Task: estimate the DD-RSH-CAM result for the strontium tin sulfide SrSnS₂ in Pmn2₁, orthorhombic.
Answer: theoretical largest spacing between adjacent energy levels near the Fermi level 1.241 eV and theoretical occupied-unoccupied gap 1.241 eV

Task: estimate the PET-OMat-S (machine-learned potential) result for CsNiAs in P-1.
Answer: volume 31.0 Å^3/atom

Q: What does PBEsol give for a (101̄0) thin film of Mg₅Cu intermetallic (thickness ≈ 9 Å, indexed as {11-20} in the underlying hexagonal cell, Ag substituted for the outermost Mg)?
A: The electronic DOS in a window of about ±0.2 eV centered on the Fermi energy is 0.367 states/eV per atom.

Q: What does PET-MAD-S 1.6+D3(BJ) (machine-learned potential) give for ZrS₃ (zirconium trisulfide) in P2₁/m, monoclinic?
A: The compression modulus is 38 GPa.

Q: What does PBEsol give for a neutral v_{Cl} center in rubidium lithium cobalt chloride Rb₂LiCoCl₆ in P3̄m1, trigonal (supercell of 30 atoms)?
A: The theoretical occupied-unoccupied gap is 0.145 eV.

Q: What does HSE06 give for Co₄Ni₄Cu₅Ru intermetallic in Pm, monoclinic?
A: The total magnetic moment per atom is 0.81 μ_B/atom.

Q: What does HSE06 give for a W_{Ta} center in Ta₄V₃Rh intermetallic in P4/mmm, tetragonal (site fraction 1/16)?
A: The electronic DOS in a window of about ±0.4 eV centered on the Fermi energy is 0.811 states/eV per atom.

Q: What does TASK give for the (100) facet of La₂Au₂Ga intermetallic in P4/mbm, tetragonal (3.9 Å thick film)?
A: The electronic DOS in a window of about ±0.2 eV centered on the Fermi energy is 0.759 states/eV per atom.